First-principles data

r2SCAN predicts that Lu2MoO6 (C2/c) has a bulk modulus of 138 GPa.

r2SCAN predicts that Sc5Ag4In (P4/mmm) has a bulk modulus of 86 GPa.

r2SCAN predicts that Sr3Al4Si2 (C2/m) has a bulk modulus of 51 GPa.

r2SCAN gives CaLaPd2As2 (P-3m1) a bulk modulus of 85 GPa.